First-principles data

copper containing trace gallium at 550 °C under an applied +0.4 GPa by PBEsol barriers and modes in the five-frequency model (remark: positive pressure is hydrostatic tension) -> log10 of the solute's D in cm²/s -13.93
Sn in Rh at 750 °C and −1.3 GPa by PBEsol barriers and modes in the five-frequency model (remark: positive pressure is hydrostatic tension) -> log10 of the solute's D in cm²/s -20.41
copper containing trace niobium at 560 °C under an applied −0.8 GPa by PBEsol barriers and modes in the five-frequency model (remark: positive pressure is hydrostatic tension) -> log10 of the solute's D in cm²/s -13.75
rhodium containing trace antimony at 770 °C under an applied −1.5 GPa by PBEsol barriers and modes in the five-frequency model (remark: positive pressure is hydrostatic tension) -> log10 of the solute's D in cm²/s -19.76
aluminum in copper at 600°C by PBEsol barriers and modes in the five-frequency model -> log10 of the solute's D in cm²/s -13.62
rhodium containing trace hafnium at 770 °C under an applied +0.2 GPa by PBEsol barriers and modes in the five-frequency model (remark: positive pressure is hydrostatic tension) -> log10 of the solute's D in cm²/s -20.12
copper containing trace thallium at 300 °C under an applied −0.5 GPa by PBEsol barriers and modes in the five-frequency model (remark: positive pressure is hydrostatic tension) -> log10 of the solute's D in cm²/s -17.88
copper containing trace cadmium at 385 °C under an applied −1.5 GPa by PBEsol barriers and modes in the five-frequency model (remark: positive pressure is hydrostatic tension) -> log10 of the solute's D in cm²/s -17.44
silver containing trace indium at 340 °C under an applied −0.5 GPa by PBEsol barriers and modes in the five-frequency model (remark: positive pressure is hydrostatic tension) -> log10 of the solute's D in cm²/s -15.84
Sb in Cu at 385 °C and −1.5 GPa by PBEsol barriers and modes in the five-frequency model (remark: positive pressure is hydrostatic tension) -> log10 of the solute's D in cm²/s -15.75
Pb in Ag at 500 °C and −1.5 GPa by PBEsol barriers and modes in the five-frequency model (remark: positive pressure is hydrostatic tension) -> log10 of the solute's D in cm²/s -12.77
silver containing trace antimony at 440 °C under an applied −1.5 GPa by PBEsol barriers and modes in the five-frequency model (remark: positive pressure is hydrostatic tension) -> log10 of the solute's D in cm²/s -13.86